Calculations on a neutral Al vacancy in AlSb (P3m1) (under +1% of biaxial strain in the (0001) plane, 36-atom cell) with SCAN (remark: doubtful: the moment doesn't fit the electron count, so bands are partly filled on this k-mesh) yield a theoretical largest gap near E_F of 0.735 eV and a theoretical energy gap between occupied and unoccupied states of 0.000 eV. As measured, undoped AlSb (sphalerite, F-43m) has a band gap of 1.6 eV (298 K).
Calculations on SnSiC₂ (P3m1) with HSE06 yield a theoretical largest gap near E_F of 1.602 eV and a theoretical energy gap between occupied and unoccupied states of 1.602 eV.
With PBEsol, we obtain for the neutral Ba self-interstitial (Baᵢ) in Ba₂ZrHfO₆ (P4/mmm) (30-atom cell) (remark: doubtful) a theoretical largest gap near E_F of 1.218 eV.
Calculations on 2H-WTe₂ (under -1.5% of biaxial strain in the (0001) plane) with HSE06@PBE yield a theoretical largest gap near E_F of 1.022 eV and a theoretical energy gap between occupied and unoccupied states of 1.022 eV. As measured, WTe2 (1T', 6-layer polytype) has a band gap of 0.06 eV (quantum spin Hall monolayer on bilayer graphene/6H-SiC, ARPES).
Calculations on Ta substituting for Ti (Ta_{Ti}) in TiSiO₄ (C2) (1 in 6) with SCAN yield a theoretical largest gap near E_F of 4.103 eV and a theoretical energy gap between occupied and unoccupied states of 0.000 eV.
With PBE0@PBE, we obtain for neutral Nb on the Ta site (Nb_{Ta}) in TaNbO₅ (Pmm2) (28-atom cell) a theoretical largest gap near E_F of 4.684 eV and a theoretical energy gap between occupied and unoccupied states of 4.684 eV.
With PBE, we obtain for a neutral interstitial H atom (Hᵢ) in HfZrTi₂O₈ (P2) (36-atom cell) a theoretical largest gap near E_F of 2.982 eV and a theoretical energy gap between occupied and unoccupied states of 0.000 eV.
Calculations on a neutral N monovacancy (V_{N}) (next to 3 Si) in GeSi₅N₈ (I4̄) (28-atom cell) with PBEsol (remark: doubtful) yield a theoretical largest gap near E_F of 1.173 eV.